According to GFN1-xTB (tight binding), rhombohedral Al5AsGaP5 in #146 has a ΔE_mix vs. R3 Ga6AsP5 and R3 Al6AsP5 of -25.37 meV per atom.